Crystal  Symmetry  Functional  Remark  Energy of mixing from AlSb and InSb in the F-43m structure [meV/atom]
cubic Al$_{3}$InSb$_{4}$  P-43m  HSEsol  doubtful: it includes the strain energy of another functional's geometry  4.065